Simulation summary

1. MoBr₄* + B* → MoBr₃* + BBr* on Mo(110): r2SCAN+rVV10//rev-vdW-DF2 (remark: the same calculation in rev-vdW-DF2 missed its lab check; only an estimate, as no saddle converged; a reactant or product has no intact minimum; further bonds break past the saddle) E_a relative to separately adsorbed reactants 0.98 eV
2. reaction H2O* + O* → 2 OH* on Al-terminated θ-CuAl2(001): optB88-vdW//rev-vdW-DF2 (remark: the same calculation in rev-vdW-DF2 missed its lab check) E_a relative to separately adsorbed reactants 0.02 eV
3. CHCHCHCHCCHC* + O* → CCHCHCHCCHC* + OH* on Ir(111): rev-vdW-DF2 (remark: this method missed its lab check) E_a relative to separately adsorbed reactants 1.57 eV
4. reaction RuF* + H* → Ru* + HF* on Al-terminated RuAl(100): optB88-vdW//rev-vdW-DF2 (remark: the same calculation in rev-vdW-DF2 missed its lab check; an earlier saddle may be higher) E_a relative to separately adsorbed reactants 1.42 eV
5. reaction TiCpCl3* + Si* → TiCpCl2* + SiCl* on Si-terminated C54-TiSi2(111): r2SCAN+rVV10//rev-vdW-DF2 (remark: the same calculation in rev-vdW-DF2 missed its lab check; the surface itself rearranges; the barrier may be too low, as DFT didn't follow the whole path; DFT didn't follow the whole path; the saddle is mainly another motion than the bond's breaking) E_a relative to separately adsorbed reactants 0.41 eV
6. Co(tmeda)Cl₂* + AlH(CH₃)₂* → Co(tmeda)Cl* + AlH(CH₃)₂Cl* on the Al/Co-terminated CoAl(110) surface, tmeda: tetramethylethylenediamine: RPBE//rev-vdW-DF2 (remark: may include the slab's own magnetism; only an estimate, as no saddle converged; further bonds break past the saddle) E_a relative to separately adsorbed reactants 0.55 eV
7. step AlI(ad) + H(ad) → Al(ad) + HI(ad) on the Al termination of Al₃Ta(110): r2SCAN+rVV10//rev-vdW-DF2 (remark: the same calculation in rev-vdW-DF2 missed its lab check; the surface itself rearranges; probably too high; only an estimate, as no saddle converged; the top lies below the separated reactants or products) E_a relative to separately adsorbed reactants 1.12 eV
8. the reaction CH3C(O)CHCHCHCH* + O* → CH3C(O)CHCHCHC* + OH* on Rh(211): r2SCAN+rVV10//rev-vdW-DF2 (remark: the same calculation in rev-vdW-DF2 missed its lab check; the slab's lower magnetic state isn't used) E_a relative to separately adsorbed reactants 0.63 eV
9. Ti(C₂H₅)F₃* + H* → TiF₃* + C₂H₆* on Al-terminated Al₃Ti(110): optB88-vdW//rev-vdW-DF2 (remark: the same calculation in rev-vdW-DF2 missed its lab check) E_a relative to separately adsorbed reactants 0.75 eV
10. the reaction RuCl2* + H* → RuCl* + HCl* on Ru(0001): RPBE//rev-vdW-DF2 (remark: only an estimate, as no saddle converged) E_a relative to separately adsorbed reactants 1.30 eV
11. reaction Rh(C2H4)2(Cp)* + H* → Rh(C2H4)2* + CpH* on Al/Rh-terminated RhAl(110): r2SCAN+rVV10//rev-vdW-DF2 (remark: the same calculation in rev-vdW-DF2 missed its lab check; the path may rise further; only an estimate, as no saddle converged) E_a relative to separately adsorbed reactants 1.22 eV
12. WO₂Cl₂* + SiI₃* → WO₂Cl* + SiClI₃* on tetragonal WSi₂(112) (Si termination): rev-vdW-DF2 (remark: this method missed its lab check; only an estimate, as no saddle converged; further bonds break past the saddle) E_a relative to separately adsorbed reactants 1.15 eV